Calculated properties

TiMoSi4 (space group F222) by DFT-PBEsol (remark: doubtful: it includes the strain energy of another functional's geometry) -> E_f -0.61 eV/atom
Rh (rhodium), (111)-oriented slab, about 9 Å thick, with Co for the outermost Rh by DFT-PBE -> average distance from each atom to its closest neighbor 2.536 Å, separation of the outermost nuclei along the surface normal 6.338 Å, substituent–host nearest-neighbor distance in the film 2.536 Å